According to optB86b-vdW on r2SCAN geometries, Re migration by the interstitial mechanism in ZrB2 in P6/mmm (remark: not checked against measurements; may not be converged with the cell's size) has a highest saddle-point energy along the Re diffusion path relative to bulk Re of 13.61 eV.